Crystal	System	Theory	Remark	Result
adsorbate-free Co (0001) facet	Si atom (in SiH; bonded to H, and to 3 Co of the surface) of the adsorbed product of the step SiH3* → SiH2* + H* (earlier: SiH4 dissociates at its bond to H), surface coverage 1.19 nm⁻²	r2SCAN+rVV10	the product may have lower forms	bond length Si-H 1.49 Å; shortest bond length Si-Co (to the surface) 2.20 Å; longest bond length Si-Co (to the surface) 2.25 Å; height above the adsorbate-free surface's top heavy atom 1.8 Å
hydrogen-passivated Si(111) surface with one H per outermost Si atom	Si atom (in SiH3; bonded to 3 H, and to Si of the surface) of reacted SiH2 (turned into SiH3 (with H from the slab, on Si)), surface coverage 0.87 nm⁻²	r2SCAN+rVV10	other products may be lower	bond length Si-H 1.49 Å; bond length Si-Si (to the surface) 2.34 Å; height above the adsorbate-free surface's top heavy atom 2.4 Å
α-cristobalite SiO2(101) with 4.9 Q³ silanols/nm²	Si atom (in H2IO3Si; bonded to H, O and I, and to O of the surface) of the adsorbed product of the step O-SiH2I* + O3 → O-SiHI(OOOH)* (earlier: SiH2I2 binds at O-H and loses I as HI), surface coverage 0.61 nm⁻²	r2SCAN+rVV10	the product may have lower forms	bond length Si-H 1.47 Å; bond length Si-O 1.66 Å; bond length Si-I 2.45 Å; bond length Si-O (to the surface) 1.61 Å; height above the adsorbate-free surface's top heavy atom 1.6 Å